DFT results

m-hafnium dioxide, Si–Lu defect pair (Si(Hf)–Lu(Hf)), charge 0, spin 1/2, about C1 symmetry, nucleus: Lu with 7 O at 2.13 to 2.85 Å, part of the defect, 4.64 Å from the atom with the most spin by r²SCAN on HSE06 geometries (remark: a lower, rearranged state exists) -> net spin on the atom (in its Voronoi cell) 0.004 electrons
diamond cubic elemental silicon (space group Fd-3m, #227), Cl–Se defect pair (Cl(i)–Se(Si)), charge 0, spin 1/2, about Cs symmetry, nucleus: Se with 3 Si at 2.41 to 2.47 Å and 1 Cl at 2.69 Å, part of the defect, 2.46 Å from the atom with the most spin by PBEsol on HSE06 geometries (remark: probably depends on the cell's size; sensitive to the k-mesh) -> net spin on the atom (in its Voronoi cell) 0.037 electrons